Calculated properties

cerium palladium arsenide (CePd3As2) (C2/m, #12) by r²SCAN -> Bader volume averaged over Ce sites 20.4 Å³, Bader volume averaged over Pd sites 17.6 Å³, Bader volume averaged over As sites 18.4 Å³